| Crystal | Symmetry | System | Functional | Remark | Result |
|---|---|---|---|---|---|
| PtPdMg$_2$Sr$_2$Si$_4$ | #21 | under biaxial strain of +1.5% in the (100) plane | GGA-PBEsol | - | volume 19.5 Å3/atom |
| Al$_2$Ga$_2$P$_3$Sb | #35 | - | r²SCAN+SOC | - | volume 22.4 Å3/atom |
| ScLiTe$_2$ | #166 | - | LDA | - | formation enthalpy -1.21 eV atom⁻¹ |
| Cd$_4$HgS$_2$Te$_3$ | #160 | - | r²SCAN | - | volume 31.1 Å3/atom |
| Sc2AlN3 | Immm | +1.2% uniaxial strain along [010] | HSE06 | - | volume 10.5 Å3/atom |
| Cs5AgBr4 | I4/mmm | - | PET-MAD-S 1.6 (machine-learned potential) | - | Voigt–Reuss–Hill shear modulus 5.19 GPa; Young's modulus (Voigt–Reuss–Hill average) 13.28 GPa; single-crystal elastic constant C11 16.61 GPa; single-crystal elastic constant C12 11.09 GPa; single-crystal elastic constant C13 2.50 GPa; single-crystal elastic constant C33 25.03 GPa |
| CoMgGe | #129 | under biaxial strain of +0.75% in the (001) plane | HISS | - | density of states within about 0.2 eV of the Fermi energy 0.281 states/eV per atom; strain energy 1.088 meV per atom; avg. in-plane stress (+ = tension) 1.552 GPa |
| SnTi$_2$ZrS$_8$ | #10 | under biaxial strain of -0.75% in the (001) plane | r²SCAN+D3(BJ) | - | distance from Zr to its farthest first-shell neighbor 2.570 Å; out-of-plane strain normal to (001) 0.392 % |
| Ta3Rh5 | Amm2 | on the lattice of Mo3Rh5 | GGA-PBEsol | doubtful: the average over energy may be far from the value at the Fermi level itself, and can even change the other way | density of states within about 0.2 eV of the Fermi energy 0.755 states/eV per atom |
| InAu$_4$Ni | #123 | - | r²SCAN+rVV10 | - | formation enthalpy 0.00 eV atom⁻¹ |
| Co$_5$Ti | #65 | - | r²SCAN | doubtful | volume 11.4 Å3/atom |
| Al2Ga2SbAs3 | Pmm2 | - | r²SCAN | - | volume 24.3 Å3/atom |
| Rh5Al | P4/mmm | - | MS1 | - | volume 13.5 Å3/atom |
| ScMgSi$_2$ | #123 | at the lattice parameters of MgScGe$_2$ | LDA | doubtful | average electron speed at the Fermi level 5.987 10⁵ m/s |
| CaAl2Te4 | I422 | - | PET-OMAD-S (machine-learned potential) | - | bulk modulus B$_0$ 29 GPa |
| SiSSe | #46 | P = 4 GPa | r²SCAN+D3(BJ) | - | calculated electronic band gap 2.08 eV |